{"compound": "FeTaTe₃", "space_group": "No. 11", "system": "treated as non-magnetic", "method": "r2SCAN+D3(BJ)", "average DOS within approximately ±0.2 eV of the Fermi level [states/eV per atom]": 0.583}
{"compound": "C₂₀H₁₂N₄NiS₈", "space_group": "No. 2", "system": "at a pressure of 1 GPa", "method": "rVV10", "maximum first-shell bond length around carbon [Å]": 1.502, "volume change [%]": -5.614}
{"compound": "Sc₄Ge₂N", "space_group": "No. 139", "method": "HSE06", "theoretical band gap Eg [eV]": 0.0}
{"compound": "Zr₂MoGe₂Si₄", "space_group": "No. 21", "method": "r2SCAN", "ΔHf [eV per atom]": -0.4}